1. the gas-phase reaction BHCl2 → BCl + HCl: CCSD(T)//PBE0-D3(BJ) (remark: the same calculation in ωB97M-V missed its lab check on main-group barriers) transition-state enthalpy relative to reactants at 298 K, one step 353.1 kJ/mol
2. gas-phase reaction Al(C2H5)2(CH3O) → AlH(C2H5)(CH3O) + C2H4: r2SCAN-D4//PBE0-D3(BJ) (remark: the same calculation in ωB97M-V missed its lab check on main-group barriers) transition-state enthalpy relative to reactants at 298 K, one step 131.3 kJ/mol
3. gas-phase reaction Ti(vinyl)(NMe2)3 → TiH(NMe2)3 + C2H2: ωB97M-V//PBE0-D3(BJ) (remark: not checked against measurements) H_TS − H_reactants at 298 K, single step 202.7 kJ/mol, Δ‡G (one step, 298 K, 1 bar) 206 kJ/mol, Δ‡G (one step, 500 K, 1 bar) 207 kJ/mol, Δ‡G (one step, 700 K, 1 bar) 207 kJ/mol
4. gas-phase reaction Zr(NEt2)(OMe)3 → ZrH(OMe)3 + EtN=CHMe: ωB97M-V//PBE0-D3(BJ) (remark: not checked against measurements; the saddle lies below the separated products) H_TS − H_reactants at 298 K, single step 151.0 kJ/mol, Δ‡G (one step, 298 K, 1 bar) 157 kJ/mol, Δ‡G (one step, 500 K, 1 bar) 160 kJ/mol, Δ‡G (one step, 700 K, 1 bar) 162 kJ/mol
5. the gas-phase protolysis HfI4 + CH3OH → Hf(CH3O)I3 + HI: PBE0-D3(BJ)//ωB97X-D3(BJ) (remark: the same calculation in ωB97M-V missed its lab check on activation energies) enthalpy of the singlet transition state relative to the separated reactants at 298 K 0.9 kJ/mol
6. ligand redistribution SnCl4(g) + Zn(C2H5)2(g) → Sn(C2H5)Cl3(g) + Zn(C2H5)Cl(g): r2SCAN-D4//ωB97X-D3(BJ) (remark: not checked against measurements) enthalpy of the singlet transition state relative to the separated reactants at 298 K 1.1 kJ/mol
7. gas-phase reaction Ta(tBu)Cl4 → TaHCl4 + Me2C=CH2: ωB97M-V//PBE0-D3(BJ) (remark: not checked against measurements) H_TS − H_reactants at 298 K, single step 88.2 kJ/mol, Δ‡G (one step, 298 K, 1 bar) 94 kJ/mol, Δ‡G (one step, 500 K, 1 bar) 98 kJ/mol, Δ‡G (one step, 700 K, 1 bar) 102 kJ/mol
8. the gas-phase reaction Sc(OMe)3 + H2O → Sc(OH)(OMe)2 + MeOH: r2SCAN-D4//PBE0-D3(BJ) (remark: not checked against measurements; the saddle lies below the separated products; the reactants first form a complex; the barrier from the reactants' complex may be much higher) one-step activation enthalpy at 298 K relative to the separated reactants -75.8 kJ/mol
9. the gas-phase abstraction TiCpCl3 + CH3 → TiCpCl2 + CH3Cl: PW6B95-D3(BJ)//ωB97X-D3(BJ) (remark: the same calculation in ωB97M-V missed its lab check on activation energies) activation enthalpy at 298 K relative to the separated reactants on the doublet surface 27.7 kJ/mol
10. the gas-phase reaction SbH2(NEt2) → SbH + HNEt2: r2SCAN-D4//PBE0-D3(BJ) (remark: not checked against measurements; the products need a change of spin) H_TS − H_reactants at 298 K, single step 146.6 kJ/mol
11. gas-phase reaction Rh(allyl)3 + H2 → Rh(allyl)2H + propene: CCSD(T)//PBE0-D3(BJ) (remark: not checked against measurements; oxidative addition wasn't searched) one-step activation enthalpy at 298 K relative to the separated reactants 105.0 kJ/mol
12. gas-phase reaction W(O)HF3 → WOF2 + HF: PBE0-D3(BJ) (remark: not checked against measurements) H_TS − H_reactants at 298 K, single step 218.0 kJ/mol, molar entropy of activation for one step at 298 K and 1 bar 12 J/(mol K)